Relaxed structures from a DFT study of the gas-phase ligand exchange Cu(hfac)(cod) + BH3 → CuH(cod) + BH2OC(CF3)(CHC(CF3)(O)); cod: 1,5-cyclooctadiene, hfac: hexafluoroacetylacetonate

They can include metastable forms and fragments. Learned potentials proposed many of the starting structures.

A free molecule (1 B, 5 C, 6 F, 3 H and 2 O atoms, singlet), relaxed in ωB97X-D3(BJ):
17
pbc="F F F"
B 1.76 -0.472 -1.033
H 2.339 -0.233 -2.051
H 2.259 -1.237 -0.24
O 1.497 0.861 -0.282
C 0.533 0.9 0.538
C -0.497 -0.043 0.592
H -1.308 0.034 1.31
C -0.563 -0.901 -0.508
O 0.35 -1.022 -1.377
C -1.833 -1.716 -0.812
F -2.732 -1.599 0.175
F -2.392 -1.281 -1.948
F -1.527 -3.009 -0.953
C 0.527 2.146 1.443
F 0.438 3.252 0.696
F -0.508 2.123 2.294
F 1.658 2.198 2.155

An intermediate (1 B, 13 C, 1 Cu, 6 F, 16 H and 2 O atoms, singlet), relaxed in ωB97X-D3(BJ):
39
pbc="F F F"
Cu -0.115 -0.639 -0.024
C 0.919 -1.662 1.593
H 1.949 -1.476 1.266
C 0.196 -2.565 0.862
H 0.712 -3.054 0.027
C -1.179 -3.118 1.169
H -1.646 -3.384 0.207
H -1.069 -4.068 1.723
C -2.133 -2.187 1.946
H -1.879 -2.18 3.014
H -3.146 -2.615 1.882
C -2.179 -0.769 1.421
H -2.931 -0.555 0.653
C -1.412 0.261 1.837
H -1.616 1.242 1.393
C -0.298 0.237 2.86
H 0.38 1.069 2.616
H -0.708 0.462 3.861
C 0.527 -1.066 2.934
H -0.002 -1.826 3.526
H 1.45 -0.846 3.491
O 0.975 1.096 -0.031
C 1.26 2.037 -0.777
C 1.257 2.135 -2.196
H 1.772 3.003 -2.603
C 0.806 1.22 -3.134
O 0.039 0.209 -3.056
C 1.289 1.396 -4.594
F 2.056 2.484 -4.77
F 2.012 0.324 -4.959
F 0.242 1.496 -5.425
C 1.781 3.277 0.007
F 2.07 4.332 -0.769
F 0.849 3.666 0.896
F 2.892 2.953 0.691
B -1.073 -0.109 -2.045
H -1.275 0.84 -1.315
H -2.052 -0.418 -2.679
H -0.722 -1.2 -1.5

The reactants' complex (1 B, 13 C, 1 Cu, 6 F, 16 H and 2 O atoms, singlet), relaxed in ωB97X-D3(BJ):
39
pbc="F F F"
Cu -0.667 -0.349 -0.356
C -0.805 -2.395 -0.838
H -1.306 -2.316 -1.811
C -1.57 -2.144 0.275
H -2.62 -1.88 0.103
C -1.18 -2.44 1.715
H -0.61 -3.378 1.747
H -2.102 -2.632 2.284
C -0.411 -1.313 2.439
H -1.126 -0.521 2.714
H -0.018 -1.707 3.393
C 0.709 -0.653 1.664
H 0.887 0.401 1.912
C 1.512 -1.205 0.732
H 2.256 -0.554 0.258
C 1.519 -2.653 0.297
H 1.278 -3.299 1.152
H 2.545 -2.917 -0.001
C 0.594 -2.962 -0.899
H 0.526 -4.058 -1.028
H 1.058 -2.573 -1.817
O -1.647 1.167 0.604
C -1.269 2.346 0.634
C -0.27 2.98 -0.153
H -0.059 4.028 0.037
C 0.417 2.349 -1.178
O 0.271 1.126 -1.517
C 1.427 3.2 -1.988
F 1.65 4.386 -1.39
F 0.954 3.455 -3.214
F 2.604 2.577 -2.087
C -1.985 3.199 1.716
F -1.686 4.506 1.644
F -3.313 3.071 1.61
F -1.617 2.761 2.935
B 0.935 0.238 -2.738
H 0.05 -0.573 -2.931
H 1.132 0.972 -3.672
H 1.936 -0.239 -2.245
